Simulation summary

| formula | symmetry | system | theory | remark | result |
|---|---|---|---|---|---|
| gallium arsenide (GaAs) | F-43m, No. 216 | Fe replacing Ga at the As-core Frank partial of vacancy type, b = 1/3⟨111⟩, line direction ⟨110⟩, stacking fault on (111), lowest-energy core structure found, one defect per 16.0 Å of dislocation line | r2SCAN meta-GGA | this method missed its lab check in Si | defect–dislocation interaction energy at defect charge q = 0, with attraction counted as positive 0.59 eV |
| SiC | P63mc | interstitial O at the C core of the basal 90° Shockley partial, 4H polytype, Burgers vector 1/3⟨1-100⟩, line along ⟨11-20⟩, glide plane (0001), core structure: glide set, with the single-period reconstruction, one defect per 12.3 Å of line | r2SCAN meta-GGA | this method missed its lab check in Si; the core shifts or is rebuilt, so it depends on the defects' spacing | E_b to the dislocation (E_b > 0 attractive), E_F − E_VBM = 0.51 eV 6.35 eV; E_b to the dislocation (E_b > 0 attractive), E_F − E_VBM = 2.07 eV 4.43 eV |